Simulation summary

formula & space group & functional & E$_f$ [eV per atom] & lab value \\
\hline
fluorite-type SrCl$_2$ & Fm$\bar{3}$m & rev-vdW-DF2 & -2.72 & formation enthalpy -828 kJ/mol (standard enthalpy, from Born-Haber cycle data) \\
Ag$_5$CsTe$_3$ & P4$_2$/mnm & B3LYP & -0.42 & - \\